First-principles data

Crystal	Space group	Case	Method	Remark	Result
bare CoSi2(111), ending in a Si-Co-Si trilayer	-	N atom (bonded to N and C, and to Si of the surface) of intact adsorbed benzotriazole, coverage 0.91 per nm²	r²SCAN ΔSCF on r²SCAN+rVV10 geometries	not checked against measurements	core-level N 1s binding-energy shift (relative to N bonded to N and C in gaseous benzotriazole, after adding the adsorbate-free surface's work function) 0.12 eV; initial-state part of the N 1s shift (relative to N bonded to N and C in gaseous benzotriazole, after adding the adsorbate-free surface's work function) 3.37 eV; final-state (screening) part of the N 1s shift (relative to N bonded to N and C in gaseous benzotriazole, after adding the adsorbate-free surface's work function) -3.25 eV
commensurately strained Al<sub>0.25</sub>Ga<sub>0.75</sub>N on (0001) GaN	-	N atom (bonded to 3 Ga at 1.91 to 1.95 Å and 1 Al at 1.92 Å; 2.3 Å from the defect's centre; 6.1 Å into the Al0.25Ga0.75N from the interface at the Ga face (0001) of GaN) at interstitial H (charge -1; 4.8 Å into the Al0.25Ga0.75N from the interface at the Ga face (0001) of GaN) in a stack	PBEsol ΔSCF on HSE06 geometries	atoms' shifts narrowly missed their lab check; one small model of the interface; the alloy is an ordered stand-in; includes this model's interface dipole	N 1s binding energy shift referenced to the average in the interior of defect-free GaN -0.60 eV; N 1s initial-state shift with respect to the average binding energy in the interior of the GaN without the defect -0.70 eV; core-hole relaxation part of the N 1s chemical shift with respect to the mean line inside the defect-free GaN 0.10 eV
adsorbate-free (100) surface of Si<sub>0.5</sub>Ge<sub>0.5</sub> with p(2×2)-ordered tilted dimers	-	N atom (bonded to 2 C and Si, and to Si of the surface) of intact adsorbed SiMe3(NMe2), adsorbed at an areal density of 0.82/nm²	PBEsol ΔSCF on r²SCAN+rVV10 geometries	not checked against measurements; one random arrangement of the alloy	N 1s core-level shift relative to N bonded to 2 C and one Si in gas-phase SiMe3(NMe2) 1.43 eV
amorphous HfO2 with 6.7 OH per nm²	-	N atom (in C6H17HfN2O; bonded to 2 C and Hf; one of 2 alike) of the adsorbed product of the step O-Hf(NEtMe)3* + H2O → O-Hf(NEtMe)2(OH)* + HNEtMe (earlier: Hf(NEtMe)4 binds at O-H and loses NEtMe as HNEtMe), coverage 0.84 per nm²	PBEsol ΔSCF on r²SCAN+rVV10 geometries	not checked against measurements; one small patch, and a learned potential made the glass; the product may have lower forms	change in N 1s binding energy from its value for N bonded to 2 C and one Hf in tetrakis(ethylmethylamido)hafnium(IV) vapour -1.09 eV
Si<sub>3</sub>N<sub>4</sub>/Si(001) stack	-	N atom (bonded to 2 Si at 1.66 to 1.67 Å with an angle of 128°; 2.5 Å from the defect's centre; 0.3 Å into the amorphous Si3N4 from the interface) at interstitial H (charge -1; 0.8 Å into the Si from the interface) in a stack	r²SCAN ΔSCF on HSE06 geometries	atoms' shifts narrowly missed their lab check; one small model of the interface	N 1s core-electron binding energy shift (ΔCEBE), zeroed at the interior average of the amorphous Si<sub>3</sub>N<sub>4</sub> film without the defect -2.45 eV
amorphous Si<sub>3</sub>N<sub>4</sub> slab terminated by NH<sub>2</sub> (4.3 nm⁻²) and NH (4.3 nm⁻²)	-	N atom (in a molecule with no bond to the surface; bonded to 2 C and Si; one of 2 alike) of intact adsorbed SiMe2(NMe2)2, adsorbed at an areal density of 0.86/nm²	r²SCAN ΔSCF on r²SCAN+rVV10 geometries	not checked against measurements; one small patch, and a learned potential made the glass; the surface is metastable, as it has a lower form	N 1s core-electron binding energy shift (ΔCEBE) from N with 2 C and one Si as bonded neighbors in an isolated Me2Si(NMe2)2 molecule -0.61 eV; initial-state component of the N 1s chemical shift with respect to N with one Si and 2 C neighbours in bis(dimethylamino)dimethylsilane vapour 0.25 eV; final-state contribution to the N 1s binding-energy shift relative to N bonded to 2 C and Si in gas-phase SiMe2(NMe2)2 -0.86 eV
h-boron nitride	P6<sub>3</sub>/mmc, #194	boron–silicon complex (B<sub>N</sub>–Si<sub>B</sub>), at the measured lattice, charge +1, atom: N with 2 B at 1.45 to 1.46 Å and 1 Si at 1.70 Å, 1.6 Å from the defect	HSE06 ΔSCF on r²SCAN geometries	such values missed their lab check	ΔBE(N 1s) vs. defect-free bulk 0.62 eV
SiO<sub>2</sub>-covered Si<sub>3</sub>N<sub>4</sub>	-	N atom (bonded to 3 Si at 1.71 to 1.75 Å; 2.8 Å from the defect's centre; 6.4 Å into the amorphous Si3N4 from the other interface) at an N vacancy (charge +1; 6.2 Å into the amorphous Si3N4 from the interface) in a stack	HSE06 ΔSCF	atoms' shifts narrowly missed their lab check; one small model of the interface	N 1s core-level shift relative to the same atom in the defect-free structure 0.32 eV
H_fcc/Ru(0001) at θ_H = 1	-	N atom (bonded to 2 C and Si; N-C 1.48 Å, N-Si 1.77 Å) of intact adsorbed SiH2(NEt2)2, adsorbed at an areal density of 0.63/nm²	PBEsol ΔSCF on r²SCAN+rVV10 geometries	not checked against measurements; at best metastable, as a reacted form is lower	core-level N 1s binding-energy shift (relative to N bonded to 2 C and Si in gaseous SiH2(NEt2)2, after adding the adsorbate-free surface's work function) -0.39 eV
adsorbate-free Cu(111)	-	N atom (bonded to 2 C and Hf; N-C 1.45 Å, N-Hf 2.04 Å) of intact adsorbed Hf(NEtMe)4, adsorbed at an areal density of 0.67/nm²	PBEsol ΔSCF on r²SCAN+rVV10 geometries	not checked against measurements	core-level N 1s binding-energy shift (relative to N bonded to 2 C and Hf in gaseous Hf(NEtMe)4, after adding the adsorbate-free surface's work function) 0.02 eV
adsorbate-free W(110)	-	N atom (bonded to N, and to 3 W of the surface) of intact adsorbed N2O, adsorbed at an areal density of 0.88/nm²	RPBE ΔSCF on r²SCAN+rVV10 geometries	not checked against measurements; at best metastable, as a reacted form is lower	N 1s XPS BE shift (ref. N bonded to N in N<sub>2</sub>O gas, adsorbate-free surface WF added) -5.68 eV
Si<sub>4</sub>O<sub>5</sub>N<sub>2</sub>/Si(001) stack	-	N atom (bonded to 3 Si at 1.72 to 1.76 Å; 3.4 Å from the defect's centre; 3.9 Å into the amorphous Si4O5N2 from the interface) at an N dangling bond (backed by two Si) with added F (charge 0; 3.7 Å into the amorphous Si4O5N2 from the interface) in a stack	PBEsol ΔSCF on HSE06 geometries	atoms' shifts narrowly missed their lab check; one small model of the interface	N 1s core-electron binding energy shift (ΔCEBE), zeroed at the interior average of the amorphous Si<sub>4</sub>O<sub>5</sub>N<sub>2</sub> film without the defect 0.12 eV; initial-state contribution to the N 1s core-level shift relative to the mean line position inside defect-free amorphous Si<sub>4</sub>O<sub>5</sub>N<sub>2</sub> 0.34 eV; core-hole screening part of the nitrogen 1s XPS peak shift from the mean position inside the defect-free amorphous Si<sub>4</sub>O<sub>5</sub>N<sub>2</sub> layer -0.22 eV
zinc-blende gallium arsenide	-	nitrogen–zinc complex (N<sub>As</sub>–Zn<sub>Ga</sub>), charge -1, atom: N with 3 Ga at 2.02 Å and 1 Zn at 2.12 Å, part of the defect	PBEsol ΔSCF on r²SCAN geometries	such values missed their lab check; one k-point can split like atoms by about 0.3 eV	N 1s core-level shift with respect to N_As in the 0 charge state -0.46 eV
Al<sub>2</sub>O<sub>3</sub> film on the Al<sub>0.25</sub>Ga<sub>0.75</sub>N(0001) substrate	-	N atom (bonded to 2 Al at 1.90 to 1.91 Å and 2 Ga at 1.95 to 1.97 Å; 3.2 Å from the defect's centre; 4.1 Å into the Al0.25Ga0.75N from the interface at the Ga face (0001) of Al0.25Ga0.75N) at an N vacancy (charge +1; 4.0 Å into the Al0.25Ga0.75N from the interface at the Ga face (0001) of Al0.25Ga0.75N) in a stack	r²SCAN ΔSCF on HSE06 geometries	atoms' shifts narrowly missed their lab check; one small model of the interface; the glass has partly ordered	N 1s core-level shift relative to the same atom in the defect-free structure 0.33 eV
hexagonal gallium nitride	-	aluminum–scandium complex (Al<sub>Ga</sub>–Sc<sub>Ga</sub>), charge 0, atom: N with 1 Al at 1.88 Å, 2 Ga at 1.94 Å and 1 Sc at 2.07 Å, 1.9 Å from the defect	HSE06 ΔSCF on r²SCAN geometries	such values missed their lab check	ΔBE(N 1s) vs. defect-free bulk -0.49 eV
α-cristobalite SiO2(101) with 4.9 single silanols per nm²	-	N atom (in C10H24N3O3W; bonded to C and W; one of 2 alike) of the adsorbed product of the step O-W(NtBu)2(NMe2)* + O3 → O-W(NtBu)2(NMeCH2-OOOH)* (earlier: W(NtBu)2(NMe2)2 binds at O-H and loses NMe2 as HNMe2), coverage 0.61 per nm²	HSE06 ΔSCF on r²SCAN+rVV10 geometries	not checked against measurements; the product may have lower forms	core-level N 1s binding-energy shift (relative to N bonded to C and W in gaseous W(NtBu)2(NMe2)2) 0.85 eV
clean Si(100)-p(2×2) with buckled dimers	-	N atom (bonded to C and Ta) of intact adsorbed Ta(NtBu)(NEt2)3, adsorbed at an areal density of 0.42/nm²	PBEsol ΔSCF on r²SCAN+rVV10 geometries	not checked against measurements; at best metastable, as a reacted form is lower	core-level N 1s binding-energy shift (relative to N bonded to C and Ta in gaseous Ta(NtBu)(NEt2)3) 0.70 eV
hydroxylated (111) surface of bixbyite-type In<sub>2</sub>O<sub>3</sub> with a bridging OH coverage of 3.4 nm⁻²	-	N atom (in C4H13N2Si; bonded to 2 C and Si) of the adsorbed product of the step O-H* + SiH(NMe2)3 → O-SiH(NMe2)2* + HNMe2, adsorbed at an areal density of 0.56/nm²	HSE06 ΔSCF on r²SCAN+rVV10 geometries	not checked against measurements; the product may have lower forms	ΔE<sub>B</sub>(N 1s) relative to gas-phase 3DMAS (N bound to 2 C and Si) -0.56 eV
Si3N4 on the polar faces of Al0.25Ga0.75N	-	N atom (bonded to 1 H at 1.00 Å and 2 Si at 1.67 to 1.73 Å; bonded to the added H; 3.9 Å into the amorphous Si3N4 from the interface at the N face (000-1) of Al0.25Ga0.75N) at interstitial H (charge +1; 4.7 Å into the amorphous Si3N4 from the interface at the N face (000-1) of Al0.25Ga0.75N) in a stack	PBEsol ΔSCF on HSE06 geometries	atoms' shifts narrowly missed their lab check; one small model of the interface	N 1s core-level shift relative to the same atom in the defect-free structure 0.70 eV; N 1s chemical shift due to initial-state effects, relative to the same atom in the defect-free system 0.22 eV; final-state term of ΔE<sub>B</sub>(N 1s) relative to the same atom in the defect-free model 0.48 eV
bare C54-TiSi2(001)	-	N atom (bonded to 2 C and Ti, and to Ti of the surface; one of 2 alike) of intact adsorbed Ti(NMe2)4, coverage 0.64 per nm²	r²SCAN ΔSCF on r²SCAN+rVV10 geometries	not checked against measurements; the thin slab distorts; the surface is metastable, as it has a lower form; partly dissociated, with a bond stretched by over 18%	N 1s binding energy shift with respect to N bound to 2 C and one Ti in gas-phase TDMAT (work function of the adsorbate-free surface added) -0.99 eV; initial-state part of the N 1s shift (relative to N bonded to 2 C and Ti in gaseous Ti(NMe2)4, after adding the adsorbate-free surface's work function) 1.05 eV; final-state (screening) part of the N 1s shift (relative to N bonded to 2 C and Ti in gaseous Ti(NMe2)4, after adding the adsorbate-free surface's work function) -2.04 eV
p(2×2)-O/Pt(111) (0.25 ML, fcc hollow)	-	N atom (in C5H4N; bonded to 2 C, and to Pt of the surface) of reacted pyridine (split into C5H4N (on O and Pt) and H (on Pt)), adsorbed at an areal density of 0.94/nm²	RPBE ΔSCF on r²SCAN+rVV10 geometries	not checked against measurements; other products may be lower	core-level N 1s binding-energy shift (relative to N bonded to 2 C in gaseous pyridine, after adding the adsorbate-free surface's work function) -0.22 eV
adsorbate-free Ir(111)	-	N atom (bonded to 2 C and Ta; N-C 1.45 Å, N-Ta 2.08 Å) of intact adsorbed Ta(NMe2)5, adsorbed at an areal density of 0.98/nm²	PBEsol ΔSCF on r²SCAN+rVV10 geometries	not checked against measurements; partly dissociated, with a bond stretched by over 18%; the hole is probably overscreened in this small cell; a charge-transfer final state, so the main line may lie higher	core-level N 1s binding-energy shift (relative to N bonded to 2 C and Ta in gaseous Ta(NMe2)5, a mean over 5 such atoms, after adding the adsorbate-free surface's work function) 0.44 eV
rhombohedral LaAlO3	R-3c	Mg on Al's site next to N on O's site, charge +2, atom: N with 2 O at 1.46 to 1.51 Å, 1 Al at 1.84 Å and 2 La at 2.42 to 2.66 Å, part of the defect	r²SCAN ΔSCF	such values missed their lab check	N 1s core-level shift with respect to N_O in the -1 charge state 6.75 eV; initial-state component of the N 1s XPS chemical shift, referenced to nitrogen substituting for oxygen in the -1 charge state 6.08 eV; final-state contribution to the N 1s core-level shift relative to N on the O site in charge state -1 0.67 eV
bare (10-10) face of AlN	-	N atom (in C4H12N2Sn; bonded to 2 C and Sn, and to Al of the surface) of reacted Sn(NMe2)4 (split into C4H12N2Sn (on Al and N), C2H6N (on Al and N) and C2H6N (on Al)), adsorbed at an areal density of 0.59/nm²	r²SCAN ΔSCF on r²SCAN+rVV10 geometries	not checked against measurements; other products may be lower	XPS chemical shift of N 1s relative to nitrogen bonded to 2 C and Sn in gaseous tetrakis(dimethylamino)tin -0.57 eV; N 1s XPS binding energy shift due to initial-state effects, relative to N attached to 2 C and Sn in tetrakis(dimethylamino)tin (TDMASn) vapor 0.48 eV; final-state contribution to the N 1s core-level shift vs. N bonded to 2 C and Sn in gas-phase Sn(NMe2)4 -1.05 eV